crystal  space group  theory  spin-splitting energy ΔE (VB) [meV]  valence-band spin-splitting coefficient α [eV Å]  magnitude of the conduction-band spin splitting [meV]  spin-splitting parameter α of the conduction band [eV Å]
orthorhombic BiSbSe3  -  r2SCAN with spin–orbit coupling  0.00  0.00  0.00  0.00
monoclinic ClF2RbSn  Cm  r2SCAN with spin–orbit coupling  18  0.14  16  0.28
triclinic Cl6Ga2HgLi2  P-1  r2SCAN with spin–orbit coupling  0.00  0.00  0.00  0.00
C10H13BrO4S  P-1  r2SCAN with spin–orbit coupling  0.00  0.00  0.00  0.00
triclinic Bi2Cl7Li  P-1  r2SCAN with spin–orbit coupling  0.00  0.00  0.00  0.00
monoclinic In2ORb2Sb2  C2/m  r2SCAN with spin–orbit coupling  0.00  0.00  0.00  0.00
RbInAl2Br8  R-3  r2SCAN with spin–orbit coupling  0.00  0.00  0.00  0.00
K2(H2O2)(C2O4)  C2/c  r2SCAN with spin–orbit coupling  0.00  0.00  0.00  0.00